First-principles data

| crystal | space group | system | method | remark | result |
|---|---|---|---|---|---|
| ionizing electron–Rh(CO)(NO) collision in the gas phase that yields the Rh(CO) cation, a neutral NO fragment and 2 free electrons | - | - | CCSD(T)//ωB97X-D3(BJ) | not checked against measurements; a large triples correction | thermochemical threshold at 0 K 10.37 eV |
| amorphous 5:1:3 indium-gallium-zinc oxide | - | O atom (bonded to 2 In, 1 Ga and 1 Zn; 2.86 Å from the defect) (the higher in coupling of 2 such) at an O vacancy holding one H (charge +1; as H on metal; the missing O was bonded to 2 In and 1 Zn; nearest metals In at 2.1 Å, In at 2.1 Å, Zn at 2.2 Å, In at 3.2 Å and Zn at 3.2 Å) | LAK on r2SCAN geometries | such values missed their lab check; a learned potential made the glass | electric quadrupole coupling constant C_Q of the O-17 nucleus 2.64 MHz |
| CH$_3$NH$_2$* → CH$_2$NH$_2$* + H* on the Si-terminated NiSi$_2$(111) surface | - | - | r2SCAN+rVV10//rev-vdW-DF2 | the same calculation in rev-vdW-DF2 missed its lab check | activation energy from the adsorbed reactant 2.21 eV; TS energy vs. gas-phase reactant 0.95 eV |
| gaseous (cyclopentadienyl)tris(dimethylamido)titanium (TiCp(NMe2)3) | - | C atom (bonded to 3 H and N; one of 6 alike), isolated molecule | RPBE ΔSCF on r2SCAN+rVV10 geometries | - | C 1s CEBE (vs. vacuum, calibrated to one measured line) 290.59 eV; ΔBE(C 1s) vs. gas-phase CH$_4$ (reference C bonded to 4 H) -0.25 eV |
| GaN constrained to the flat-layered hexagonal structure with Sc (25% of total cations) segregated to every second cation layer along [0001] | - | relaxed lattice, Ga$_{36}$Sc$_{12}$N$_{48}$ simulation cell | DFT (PBEsol) | - | a-axis lattice parameter 3.428 angstrom; c-axis lattice constant 4.539 angstrom |
| Al | Fm$\bar{3}$m | Ru_Al-H_i pair, 108-site supercell, pair separation 1.68 Å, 4 common host neighbors, H coordinated by 5 Al | DFT (r2SCAN) | not checked against measurements | E$_b$ (positive if bound) -0.052 eV |
| OSG (SiCOH) with two methyl groups per three Si atoms (modeled as Si$_{27}$C$_{18}$O$_{45}$H$_{54}$) | - | reaction Si-CH3 + HCl → Si-Cl + CH4 of one molecule with one Si-CH3 bond, activated complex formed at one 1.84 Å bond taken as typical, where the attacked silicon bonds to 3 O and 1 C and the departing carbon to 3 H and 1 Si, making angles of 107°, 112° and 113° with the bond | r2SCAN+rVV10 | the glass is a bond-switching model | imaginary frequency (rest of the glass fixed) 207 cm⁻¹; distance of the departing carbon atom from the attacked silicon atom 2.25 angstrom; r(Si_attacked–Cl_molecule) 2.71 angstrom; distance between the Cl of the molecule and the transferred H 2.00 angstrom; distance d(C–H) between the leaving and transferred atoms 1.16 angstrom |
| ZnInGaO$_4$ | R3m | P incorporated on the Zn sublattice, ordered cell, q = +3, no phonon-electron scattering, n$_{def}$ = 1e20 cm⁻³, isotropic average | r2SCAN + T-matrix and Boltzmann transport | this method missed its lab check on dopants that give free carriers; the defect's scattering is probably a little low; the real, disordered material conducts heat much less well; probably a little high, from the phonon mesh | relative reduction in κ$_{ph}$ (300 K) 33 %; additional thermal resistivity at 300 K 20 m K/kW |
| YNi4B | P6/mmm | - | r2SCAN + SOC | not checked against measurements | ρ₀λ product along a (constant mean free path approximation) 24.9 ×10⁻¹⁶ Ω m²; ρ₀λ product along c (constant mean free path approximation) 9.26 ×10⁻¹⁶ Ω m²; orientation-averaged ρ₀λ figure of merit in the constant-mean-free-path approximation 15.9 ×10⁻¹⁶ Ω m² |
| gaseous Hf(N(SiH3)2)(CH3)Cp2 | - | - | ωB97X-D3(BJ) | - | permanent electric dipole moment (μ) 3.03 D |
| amorphous indium zinc oxide with an atomic In:Zn ratio of 5:1 | - | In atom (bonded to 5 O; 2.74 Å from the defect) at an O vacancy (charge +2; the missing O was bonded to 3 In; nearest metals In at 2.0 Å, In at 2.3 Å, In at 2.7 Å, In at 3.2 Å and In at 3.3 Å) | DFT (r2SCAN) | not checked against measurements; a learned potential made the glass; without the cell's charged background, about 0.2 eV higher per unit of positive charge; with the core hole its sign may differ | initial-state chemical shift of the In 1s binding energy from its mean in the defect-free film 0.09 eV; In 1s BE shift (initial state only, same atom, defective minus pristine) 0.18 eV |
| protolytic cleavage of a ligand from IrF$_6$ by CH$_3$CH(CH$_3$)OH yielding Ir(CH$_3$CH(CH$_3$)O)F$_5$ and HF in the gas phase | - | - | ωB97M-V//ωB97X-D3(BJ) | this method missed its lab check on activation energies; strong spin-orbit coupling is left out | quartet-path enthalpy barrier at 298 K measured from the separated reactants 70.6 kJ/mol |
| Si–N bond-breaking reaction of SiF$_3$-NHSiH$_3$ (a cluster representing silicon nitride) with F⁻ and NH$_4$⁺ in water | - | 3 more waters included explicitly, 1 mol dm⁻³ etchant with its components already associated, proceeds associatively | ωB97M-V/SMD//B3LYP-D4 | this method missed its lab check | E$_{elec}$(RC) rel. to isolated reactants -35.2 kJ/mol; ΔE$_{elec}$ of TS1 (Si-F formation) vs. separated reactants -34.9 kJ/mol; electronic energy of adduct IM1 with respect to the separated reactants -102.7 kJ/mol; electronic energy of TS2 (Si–O bond formation) relative to separated reactants -67.6 kJ/mol; electronic energy change on forming the second intermediate (an adduct) from the isolated reactants -74.2 kJ/mol; third-step (H transfer) transition-state electronic energy relative to the reactants at infinite separation -63.1 kJ/mol |
| gas-phase dissociative electron attachment e⁻ + MoEtCl4 → MoCl4 + C2H5⁻ | - | - | ωB97M-V//ωB97X-D3(BJ) | not checked against measurements | thermochemical threshold at 0 K 1.12 eV |
| Li/Y co-substituted wurtzite ZnO with cation-site fractions of 16.7% Li and 16.7% Y | - | zero pressure, one Zn$_{32}$Li$_8$Y$_8$O$_{48}$ SQS | r2SCAN+rVV10 | this method missed its lab check | ε$_∞$,⊥ 3.93; high-frequency relative permittivity ε$_∞$ along c 3.97 |
| Ce-doped anatase TiO$_2$ (1 Ce replacing Ti per 16 f.u.) | - | stress-free, space group C2, the ideal anatase cell's axes a ≤ b | DFT (LDA) | the same calculation in r2SCAN+rVV10 missed its lab check | wavenumber of the soft transverse optical phonon polarised along a 39 cm⁻¹; soft-mode frequency along the b axis 39 cm⁻¹; soft-mode wavenumber along c 278 cm⁻¹; fractional soft-mode contribution to ε$_{ion}$ along a 0.17; fraction of the b-axis ionic permittivity due to the soft mode 0.17; soft-mode dielectric strength normalised to the sum over all polar phonons (E ∥ c) 0.24 |
| phosphosilicate glass with one P to eight Si (modelled as Si32P4O74) | - | reaction Si-O + HF → Si-F + H-O of one molecule with one Si-O bond, at one 1.63 Å bond picked for a low transition state, with the attacked Si bonded to 4 O, and the leaving O to 2 Si at an angle of 127° to the bond | r2SCAN+rVV10 | the glass is a bond-switching model | zero-point contribution to the precursor-state energy (referenced to the gas-phase molecule and pristine glass) 0.07 eV; ΔE$_{ZPE}$ at the TS (vs. free gas + empty glass) -0.02 eV; ΔE$_{ZPE}$ for the reaction (starting from the free gas and the empty glass) 0.10 eV |
| Al$_2$Y | Fd$\bar{3}$m | anti-site disordering, LRO parameter 0.76, ordered = 1, random = 0 | DFT (PBEsol) | - | minimum interatomic distance r$_{min}$ for Y-Y pairs 2.79 angstrom; shortest Y–Al distance 2.79 angstrom; minimum interatomic distance r$_{min}$ for Al-Al pairs 2.53 angstrom |
| adsorbed CH$_2$C(C)CH on Si-terminated tetragonal MoSi$_2$(112) | - | - | rev-vdW-DF2 | the surface itself rearranges | net Bader charge of the adsorbate -2.99 e; work function shift on adsorption at 1 adsorbate per 1.24 nm² -0.19 eV; highest-frequency harmonic mode of the adsorbate 3035 cm⁻¹ |
| transition state 2 of the aqueous-phase Si(OSiH$_3$)(OH)$_2$-OSiH$_3$ + HF reaction (Si–O scission, cluster model of SiO$_2$) | - | 1 further explicit water, etchant at 1 mol/L, associative path; at this point: 2 H transfers | ωB97M-V/SMD//B3LYP-D4 | - | Si-O WBO (bond to leaving group) 0.54; IAO net charge q(Si) of the central atom 1.91 e; IAO-derived partial atomic charge on the O being displaced -1.02 e |
| rutile TiO2 with 2 La for Ti and 1 O vacancy in 8 formula units | - | lowest arrangement found, (110) film clamped to the lattice of SnO2, space group P1, the ideal rutile cell's axes a ≤ b | PBEsol on r2SCAN+rVV10 geometries | this method missed its lab check; the rutile cell is probably only metastable; the rutile cell is partly reconstructed; for one orientation of the dopants | high-frequency dielectric constant along a 4.93; ion-clamped dielectric constant along b 5.03; ε$_∞$ (E ∥ c) 5.30 |
| H$_2$O$_2$* + Cl* -> OOH* + HCl* on Ir (111) | - | - | optB88-vdW//rev-vdW-DF2 | not checked against measurements | ΔE$_r$ (each adsorbed species calculated separately) 1.04 eV |
| the reaction H2* → 2 H* on Mo(110) precovered with 2.7 CH2CHCH2 per nm² | - | 1.12 nm² cell | harmonic transition-state theory on r2SCAN+rVV10//rev-vdW-DF2 | the same calculation in rev-vdW-DF2 missed its lab check on clean surfaces' barriers | base-10 logarithm of the forward reaction rate constant in s⁻¹ at 200 °C 13.0; base-10 logarithm of the forward reaction rate constant in s⁻¹ at 300 °C 13.1; base-10 logarithm of the forward reaction rate constant in s⁻¹ at 400 °C 13.1; log₁₀(k_−1/s⁻¹), reverse step, per site with θ = 1 for each reacting adsorbate, T = 300 °C 3.8; log10 of the reactive sticking coefficient at 300 °C, neglecting site blocking by the layer 0.0 |
| ZB InP | - | Ag incorporated on the In sublattice, best-case growth conditions for incorporation, μ_Ag = 0 eV and μ_In = -0.65 eV with the elemental standard states as zero | r2SCAN+rVV10 with HSE06 band edges + a polaron self-interaction correction | not checked against measurements | energy of formation for net charge -1 with the electron chemical potential at the VBM 2.52 eV; defect formation energy at mid-gap 1.81 eV |
| one N2 molecule on free-standing monolayer h-BN with a triangular nine-atom hole (six B and three N) whose 9 rim atoms each carry one H | - | noncovalently adsorbed | r2SCAN+rVV10 | - | d(COM–sheet mid-plane) 1.88 angstrom; lateral distance of the center of mass from the defect center 1.35 angstrom; acute angle between the molecule's axis and the sheet's normal 43 degrees; molecular Bader charge -0.01 e; d$_{min}$(N_mol–H_sheet) 2.79 angstrom; shortest distance from the molecule's N to the sheet's N 3.28 Å |
| dissociative electron capture by gaseous Hf(SiH$_3$)Cl$_3$ to give Hf(SiH$_3$)Cl$_2$⁻ and atomic chlorine | - | - | PBE0-D3(BJ)//ωB97X-D3(BJ) | not checked against measurements; a ground state's spin is unsure | thermochemical threshold at 0 K 3.99 eV |
| Cu substituting for Al at the Σ3 (111)[1-10] symmetric tilt grain boundary in CsCl-type RuAl | - | substituting on the most open Al site, one solute atom per 0.62 nm² | DFT (r2SCAN) | not checked against measurements | segregation energy from substitutional solution in the RuAl bulk (negative when the solute is bound) -0.65 eV |
| (0001)-oriented β-Si$_3$N$_4$ with 6.0 NH$_2$ and 6.0 NH surface species per nm² | - | band of the rock of CH3 bonded to N (mixed with the antisymmetric deformation of CH3 bonded to N; the highest in wavenumber of 4 such; one mode per cell) at the reacting site after the step N-H* + SiMe3(NMe2) → N-SiMe2(NMe2)* + CH4, 1.5 nm² per periodic cell | DFT (PBEsol) | such values missed their lab check in r2SCAN+rVV10; the product may have lower forms | harmonic wavenumber 1250 cm⁻¹ |
| a-Ta$_2$O$_5$ (4.7 OH/nm²) | - | reaction [C4H12NSi]* + Ru(tmm)(CO)3 → [C4H12NSi]Ru(tmm)(CO)2* + CO (Ru(tmm)(CO)3 = tricarbonyl(trimethylenemethane)ruthenium) at a full inhibitor layer of bis(dimethylamino)dimethylsilane (bound by SiMe2(NMe2)2 + H* → SiC4H12N* + C2H7N; 3.1 per nm²), less one molecule per cell,, in-plane cell area 1.27 nm² | rev-vdW-DF2//r2SCAN+rVV10 | not checked against measurements; an unconfirmed saddle; one patch of a glass that a learned potential made; the slab has a lower form | E$_{TS}$ − E(separated reactants) 1.49 eV; activation energy from the adsorbed state 1.90 eV |
| Cu$_3$Al | Pmmn | cell chosen so that a < b | RPBE + defect scattering theory | not checked against measurements | dilute-limit residual resistivity increase per at.% of excess Cu, off-stoichiometry accommodated by Cu antisites on the Al sublattice 2.61 μΩ·cm; residual resistivity per atomic per cent of excess Al, compensated by Al on 4e Cu sites, infinite-dilution limit 2.28 μΩ·cm |
| gaseous MnCp2 | - | name: bis(cyclopentadienyl)manganese | PBE0-D3(BJ)//ωB97X-D3(BJ) | a ground state's spin is unsure | electronic energy of the sextet relative to the doublet -0.29 eV |
| Ru(MeCp) adsorbed on Ru(0001) | - | - | rev-vdW-DF2 | - | d$_{min}$(Ru_ads-Ru_surf) 2.44 angstrom; length of the longest Ru-C bond within the adsorbed species 2.30 angstrom; r$_{max}$(C–C), adsorbate-internal bonds 1.49 angstrom |